DFT results

gaseous benzenethiol (PhSH), C atom (bonded to H and 2 C; C-C 1.39 Å; the lower in binding energy of 2 such), isolated molecular species
functional: RPBE ΔSCF on r2SCAN+rVV10 geometries
C 1s photoelectron peak position on a vacuum-referenced binding-energy scale calibrated with one experimental line: 289.99 eV
C 1s BE shift from C with 4 bonded H neighbors in CH4 vapor: -0.85 eV

CHCNH2(ads) on Co(0001)
functional: detailed balance with unit sticking on optB88-vdW//rev-vdW-DF2
remark: the same calculation in rev-vdW-DF2 missed its lab check on binding energies
log10 k_des (s⁻¹) at 200 °C: -13.5
log10 k_des (s⁻¹) at 300 °C: -8.1
log10 k_des (s⁻¹) at 400 °C: -4.4

*N2H4 → *NH2NH + *H on the N/Ti-terminated TiN(100) facet
functional: harmonic transition-state theory on RPBE//rev-vdW-DF2
log10 k_fwd (s⁻¹) at 200 °C: 5.8
log10 k_fwd (s⁻¹) at 300 °C: 7.0
log10 k_fwd (s⁻¹) at 400 °C: 7.8
log10 of the reverse rate constant in s⁻¹ at 300 °C, per site at unit coverages: 7.7
log10 γ at 300 °C, γ = reaction probability per gas-surface collision: -8.3

Cl-covered Si(001)-2×1 with rebonded SB steps, reaction Ge2H6(g) + Cl* → GeH3* + GeH3Cl(g) (exchange with a surface group; the two bonds swap partners) at a surface Si atom that is rebonded to a step, 4.73 nm² cell
functional: r2SCAN+rVV10
zero-point vibrational energy (ZPVE) correction to the barrier height, measured from the adsorbed state: -0.04 eV
ZPE correction to the apparent activation barrier, measured from the separated reactants: -0.01 eV
ZPE shift of the initial-state adsorption energy (before reaction): 0.02 eV